{"formula": "amorphous phase of GeO2", "case": "reaction Ge-O + NH3 → Ge-NH2 + H-O of one molecule with one Ge-O bond, attack at the Ge of one GeO4 unit, 1.77 Å bond taken as typical, leaving O shared by 2 Ge with a bridging angle of 113°", "xc": "r2SCAN+rVV10", "remark": "a learned potential made the glass; other bonds change too", "change in zero-point energy on forming the prereaction complex from the gas-phase molecule and the empty glass [eV]": 0.14}
{"formula": "amorphous SrTiO3", "case": "reaction Sr-O + H2 → Sr-H + H-O of one molecule with one Sr-O bond, at one 2.48 Å bond picked as typical, with the attacked Sr bonded to 6 O, and the leaving O to 1 Ti and 3 Sr at angles of 99°, 110° and 149° to the bond", "xc": "r2SCAN+rVV10", "remark": "a learned potential made the glass; other bonds change too", "change in zero-point energy on forming the prereaction complex from the gas-phase molecule and the empty glass [eV]": 0.18}
{"formula": "amorphous phase of As2Se3", "case": "reaction As-Se + HF → As-F + H-Se of one molecule with one As-Se bond, attack at the As of one AsSe3 unit, 2.4 Å bond taken as typical, leaving Se shared by 2 As with a bridging angle of 106°", "xc": "r2SCAN+rVV10", "remark": "a learned potential made the glass", "change in zero-point energy on forming the prereaction complex from the gas-phase molecule and the empty glass [eV]": 0.04, "ZPVE contribution to the reaction energy ΔEr (w.r.t. the gas-phase reactant and guest-free glass) [eV]": 0.00}
{"formula": "P-doped silica glass (PSG, atomic P/Si = 1/8, Si32P4O74 supercell)", "case": "reaction P=O + H2 → P(H)-OH of one molecule with one P=O bond, at a 1.45 Å bond chosen as representative, where the P under attack has four O neighbors at 1.45, 1.57, 1.58 and 1.58 Å and the O of the double bond is bonded to 1 P", "xc": "r2SCAN+rVV10", "remark": "the glass is a bond-switching model", "change in zero-point energy on forming the prereaction complex from the gas-phase molecule and the empty glass [eV]": 0.08, "zero-point energy (ZPE) contribution to the transition state energy, referenced to the isolated molecule and the empty glass [eV]": 0.14, "ZPVE contribution to the reaction energy ΔEr (w.r.t. the gas-phase reactant and guest-free glass) [eV]": 0.32}
{"formula": "amorphous hydrogenated silicon-rich nitride (SiN:H) with 13 atomic percent hydrogen (simulation cell Si52N56H16)", "case": "reaction Si-N + HCl → Si-Cl + H-N of one molecule with one Si-N bond, at one 1.73 Å bond picked as typical, with the attacked Si bonded to 1 H, 2 N and 1 Si, and the leaving N to 3 Si at angles of 108° and 127° to the bond", "xc": "r2SCAN+rVV10", "remark": "the glass is a bond-switching model", "change in zero-point energy on forming the prereaction complex from the gas-phase molecule and the empty glass [eV]": 0.06}